Calculated properties

* YTi2 in R-3m: optB86b-vdW average volume per atom 21 Å³ per atom
* Ti₂VSi₃ in Amm2, #38, -1.6% equibiaxial strain in (100): PET-OMat-S (machine-learned potential) average volume per atom 14 Å³ per atom
* ZrMoTiTe₆ in R3, #146: BEEF-vdW average volume per atom 29 Å³ per atom
* Zn3Pt6CoNi2 in C2/m: PBEsol average volume per atom 13 Å³ per atom
* Y₃Sc₂InN₆ in C2/m, #12: r2SCAN average volume per atom 13 Å³ per atom
* Y10PN in P2/m: PBEsol average volume per atom 28 Å³ per atom
* Sc₂Si₄O₁₁ in P1̄, #2: r2SCAN+rVV10 average volume per atom 14 Å³ per atom
* BaCaCu4Si4N2 in Cmmm: PET-OMAD-S (machine-learned potential) average volume per atom 15 Å³ per atom
* CaTlSeI in R3m, #160: LDA average volume per atom 31 Å³ per atom
* MgTlAsCl₆ in P312, #149: PET-OMat-S (machine-learned potential) average volume per atom 30 Å³ per atom
* TiVAs in P4/nmm: SCAN average volume per atom 16 Å³ per atom
* CrPt₂Ni in P4/mmm, #123: HSE03 average volume per atom 14 Å³ per atom
* Sr4CdHgAs4 in Cm, +0.5% biaxial strain in the (001) plane: HSE06 average volume per atom 29 Å³ per atom
* KNaGa2Si2 in P4mm: PBEsol average volume per atom 23 Å³ per atom
* In₃Al₂AsSb₄ in R3m, #160: AM05 average volume per atom 31 Å³ per atom
* YZnNiPb₂ in I4̄m2, #119: PBEsol average volume per atom 22 Å³ per atom
* Cs₃InCl₆ in R3̄, #148: HSE06 average volume per atom 38 Å³ per atom
* Ga2AlB2P5 in R3m: HSE06 average volume per atom 17 Å³ per atom
* HfPtNiZn in F4̄3m, #216: SOGGA average volume per atom 15 Å³ per atom
* Sn₅C₄Ge in I4̄m2, #119: r2SCAN average volume per atom 18 Å³ per atom
* Zr₆AuAg in Pm3̄, #200: MACE-MPA-0 (machine-learned potential) average volume per atom 21 Å³ per atom
* InScCu₄ in F4̄3m, #216: HISS average volume per atom 15 Å³ per atom
* TiIrGe in P6̄m2, #187: PBEsol average volume per atom 15 Å³ per atom
* FrCuS in Cmcm, #63: PET-MAD-S 1.6+D3(BJ) (machine-learned potential) average volume per atom 35 Å³ per atom